Simulation summary

fourfold vacancy beside Sn in HfO2 at Δμ(O) = −3 eV | r2SCAN (Freysoldt) | thermal depth of the first trapped electron 2.25 eV | relaxation energy E_rel of the first electron 1.58 eV | U (correlation energy) -0.518 eV